formula, symmetry, method, result
OSc2Sn2Ti2, #139, r2SCAN meta-GGA, mean Sc Bader volume 12.4 Å^3; mean Ti Bader volume 12.0 Å^3; mean Sn Bader volume 35.4 Å^3; mean O Bader volume 10.8 Å^3
AuK5O2Po, #123, r2SCAN+rVV10, mean K Bader volume 22.4 Å^3; mean Au Bader volume 39.9 Å^3; mean Po Bader volume 64.8 Å^3; mean O Bader volume 17.1 Å^3
B4Nb2V, #71, r2SCAN meta-GGA, mean Nb Bader volume 12.7 Å^3; mean V Bader volume 8.7 Å^3; mean B Bader volume 8.8 Å^3
La2P3Pt7Sc, #119, r2SCAN meta-GGA, mean La Bader volume 19.3 Å^3; mean Sc Bader volume 9.5 Å^3; mean Pt Bader volume 20.1 Å^3; mean P Bader volume 14.6 Å^3
GdLiNiPb, #216, r2SCAN meta-GGA, mean Li Bader volume 3.5 Å^3; mean Gd Bader volume 18.9 Å^3; mean Ni Bader volume 19.2 Å^3; mean Pb Bader volume 31.6 Å^3
Sr(OH)2·H2O, #26, r2SCAN+rVV10, mean Sr Bader volume 16.7 Å^3; mean O Bader volume 16.2 Å^3; mean H Bader volume 2.0 Å^3
Ba5Sr2Zn, Pbam, r2SCAN meta-GGA, mean Ba Bader volume 57.2 Å^3; mean Sr Bader volume 49.1 Å^3; mean Zn Bader volume 54.4 Å^3
Cu2PtZn3, #164, r2SCAN meta-GGA, mean Pt Bader volume 19.6 Å^3; mean Cu Bader volume 12.4 Å^3; mean Zn Bader volume 11.4 Å^3
Sb3Se2TeY6, #12, r2SCAN+rVV10, mean Y Bader volume 16.7 Å^3; mean Sb Bader volume 40.6 Å^3; mean Te Bader volume 39.6 Å^3; mean Se Bader volume 34.0 Å^3
V3Mo3B4, Amm2, r2SCAN meta-GGA, mean V Bader volume 9.4 Å^3; mean Mo Bader volume 13.2 Å^3; mean B Bader volume 9.4 Å^3
Zr6P5, C2/m, r2SCAN meta-GGA, mean Zr Bader volume 16.1 Å^3; mean P Bader volume 24.0 Å^3
As8NiRu3, #10, r2SCAN meta-GGA, mean Ni Bader volume 11.4 Å^3; mean Ru Bader volume 15.6 Å^3; mean As Bader volume 17.8 Å^3